1. α-cristobalite SiO2(101) with 4.9 single silanols per nm², S atom (in C8H19MoN2S; bonded to H and Mo; accepting an H bond from O) of the adsorbed product of the step O-Mo(NtBu)2(NMe2)* + H2S → O-Mo(NtBu)2(SH)* + HNMe2 (earlier: Mo(NtBu)2(NMe2)2 binds at O-H and loses NMe2 as HNMe2), coverage 0.61 per nm²: r2SCAN ΔSCF on r2SCAN+rVV10 geometries (remark: its lab check passed, but had no case like this; the product may have lower forms) S 2p3/2 binding energy (referenced to the vacuum level of the adsorbate-free surface, calibrated to one measured line) 168.14 eV
2. Ga-Zn-O in the amorphous phase (Ga:Zn at. ratio 5:1), O atom (bonded to 3 Ga at 1.85 to 2.02 Å), pristine structure from quench run 7: DFT (r2SCAN) (remark: such values missed their lab check; a learned potential made the glass) C_Q (e²qQ/h) of ¹⁷O 6.63 MHz, asymmetry parameter of the nuclear quadrupole interaction 0.19